CCSD(T)//ωB97X-D3(BJ) run on gaseous Mo(NCMe)2, name: bis(acetonitrile)molybdenum (remark: not checked against measurements; a large triples correction) finished: adiabatic ionization energy (the cation is rearranged) = 5.32 eV
RPBE + harmonic transition-state theory on rescaled rev-vdW-DF2 geometries and vibrations run on B migration at Rh(100) (toward the bulk), B coverage 1.7 × 10¹⁴ cm⁻², on-surface → subsurface (to 2.15 Å depth), lowest-energy site for each (remark: not checked against measurements) finished: log10 of the rate constant in s⁻¹ (200 °C) = 0.3, log10 of the rate constant in s⁻¹ (300 °C) = 2.6, log10 of the rate constant in s⁻¹ (400 °C) = 4.2
LAK on r2SCAN geometries run on amorphous In-Ga mixed oxide with a molar In-to-Ga ratio of 1:2, O atom (bonded to 1 In and 2 Ga; to 3 Ga without the defect; 3.89 Å from the defect) at an O vacancy (charge 0; the missing O was bonded to 2 In and 1 Ga; nearest metals Ga at 1.6 Å, In at 1.7 Å, In at 2.7 Å, In at 2.9 Å and Ga at 3.4 Å) (remark: such values missed their lab check; a learned potential made the glass; the sign means little, as η is near 1) finished: quadrupole coupling C_Q of ¹⁷O = -3.79 MHz
DFT-PBEsol run on hydroxylated monoclinic HfO2(001), with 7.6 bridging OH per nm², band of the antisymmetric Hf-O stretch of O bonded to three Hf (mixed with the antisymmetric Hf-O stretch of O bonded to two Hf; the highest in wavenumber of 3 such; one mode per cell) at the reacting site after the step O-H* + (O)2HfCl2* → (O)3HfCl* + HCl (earlier: HfCl4 binds at O-H and loses Cl as HCl, then the grafted group loses Cl as HCl to another O-H; one surface proton had also moved), 1.1 nm² cell (remark: the product may have lower forms) finished: mean length of the stretching bonds = 2.062 Å
DFT-PBEsol run on rock-salt BaO with 2 Mg for Ba in 16 formula units, one quasi-random cell, stress-free, space group Cm (remark: not checked against measurements) finished: lowest zone-center optical phonon (32-atom cell, no LO-TO splitting) = 43 cm-1, highest zone-center optical phonon (32-atom cell, no LO-TO splitting) = 526 cm-1
rev-vdW-DF2 on r2SCAN+rVV10 geometries run on amorphous GeSe2, one Cl2 molecule, at one cell's lowest site, centred 3.14 Å from the nearest atom of the undisturbed glass, closest contact Cl to Se 2.93 Å (remark: not checked against measurements; a learned potential made the glass; for the intact gas, which may also react with the glass) finished: solution energy (from the free gas, negative if bound) = -0.78 eV
rev-vdW-DF2 run on (101)-oriented alpha-cristobalite SiO2 with 4.9 Q3 Si-OH surface sites per nm², band of the Si-O stretch of OH bonded to Si (mixed with the wag of SiH2 bonded to N and O; the lower in wavenumber of 2 such; 2 modes per cell) at the reacting site after the step O-SiMe3* + SiH2(NEt2)2 → O-SiH2(NEt2)* + SiMe3(NEt2) (earlier: SiMe3(NMe2) binds at O-H and loses NMe2 as HNMe2), 1.6 nm² per periodic cell (remark: not checked against measurements; the product may have lower forms) finished: infrared intensity (per cell, field normal to the surface) = 73 km/mol
DFT-r2SCAN run on amorphous mixed oxide of indium, gallium and zinc in the atomic proportions 1:2:1, O atom (bonded to 1 In, 1 Ga and 2 Zn; 3.60 Å from the defect) at an O vacancy with one H 2.3 Å away (charge -1; as H on metal; the missing O was bonded to 1 In, 2 Ga and 1 Zn; the metals nearest to the vacant site are Ga at 1.6 Å, In at 1.7 Å, Ga at 2.5 Å, Zn at 2.6 Å and In at 3.7 Å) (remark: such values missed their lab check; a learned potential made the glass; metals trap two of the electrons, and in HSE06 such forms are almost never as stable as charge +1) finished: quadrupole coupling C_Q of ¹⁷O = 1.47 MHz, field-gradient asymmetry η = 0.72
RPBE//r2SCAN+rVV10 run on adsorbate-free GaAs(110), reaction WF6 → WF5* + F* (dissociative adsorption), in-plane supercell area 1.35 nm² (remark: r2SCAN+rVV10 missed its lab check on barriers) finished: activation barrier (from the adsorbed state) = 0.56 eV, transition-state energy (relative to the separated reactants) = 1.16 eV, reverse barrier = 0.55 eV, overall barrier (largest rise from any state to a later one) = 1.16 eV
DD-PBE0 on HSE06 geometries run on wurtzite AlN, N-Sc pair (N_{i}–Sc_{Al}), charge 0, spin 1/2, about Cs symmetry, nucleus: Al with 5 N at 1.88 to 2.03 Å, 2.01 Å from the atom with the most spin (remark: the isotropic part lacks core polarization) finished: isotropic ²⁷Al hyperfine coupling a = -42.4 MHz, axial ²⁷Al hyperfine coupling b (A∥ = a + 2b) = 1.57 MHz
TASK on r2SCAN+rVV10 geometries run on slab of Pca2_1 Hf0.5Zr0.5O2(001) in contact on both sides with the Si face of short-circuited CoSi2(001) electrodes, 8 cation planes thick, ordered alloy, fluorite-type CoSi2 strained to fit the film, abrupt single-domain model, polarization counted from cubic fluorite, with 1 O added for each outermost cation at its top interface, polarized toward the top interface (remark: not checked against measurements; the electrode is strained by up to 5.1%; an electrode reconstructed) finished: out-of-plane electric field in the film (negative if it opposes the polarization) = -1.8 MV/cm
DFT-HSE06 run on GaAlSb2 (P-4m2), Na on Al's site, an ordered alloy, with the pure elements as reservoirs (remark: not checked against measurements) finished: formation energy with Fermi level in mid gap = 1.96 eV, most stable charge with Fermi level in mid gap = -2 e, formation energy with Fermi level at valence band top (charge 0) = 2.37 eV, formation energy with Fermi level at valence band top (charge -1) = 2.52 eV, formation energy with Fermi level at valence band top (charge -2) = 3.05 eV
LAK on r2SCAN geometries run on amorphous mixed oxide of indium, gallium and zinc in the atomic proportions 1:4:1, O atom (bonded to 2 Ga and 1 Zn; 3.33 Å from the defect) at an O vacancy holding two H (charge +2; as one H on metal and a hydroxyl; the missing O was bonded to 2 Ga and 1 Zn; nearest metals Ga at 1.9 Å, Ga at 2.2 Å, Zn at 2.6 Å, Ga at 3.0 Å and Ga at 3.6 Å) (remark: such values missed their lab check; a learned potential made the glass) finished: quadrupole coupling C_Q of ¹⁷O = 5.49 MHz
r2SCAN+rVV10 run on PH3 on the clean rutile GeO2(110) surface, non-dissociative adsorption, θ = 0.93 nm⁻² finished: net Bader charge on the adsorbate = 0.31 e, vacuum level shift on adsorption = -1.13 eV
r2SCAN+rVV10 run on 2H-MoSe2 (P63/mmc, hexagonal), Sc-on-Mo substitution (remark: this charge state isn't settled) finished: Bader charge of the Sc atom (defect charge 0) = 1.62 e, Bader charge of the Sc atom (defect charge -1) = 1.61 e
DFT-r2SCAN run on amorphous mixed oxide of indium, gallium and zinc in the atomic proportions 2:1:3, In atom (bonded to 6 O; 2.82 Å from the defect) at interstitial H (charge -1; as a hydroxyl; nearest metals Zn at 2.4 Å, Ga at 2.4 Å, In at 2.6 Å, In at 2.8 Å and Zn at 3.0 Å) (remark: not checked against measurements; a learned potential made the glass; metals trap two of the electrons, and in HSE06 such forms are almost never as stable as charge +1; without the cell's charged background, about 0.2 eV higher per unit of positive charge; with the core hole its sign may differ) finished: initial-state In 1s binding-energy shift (relative to its element's mean in the defect-free film) = -0.15 eV, initial-state In 1s binding-energy shift (relative to the same atom without the defect) = 0.08 eV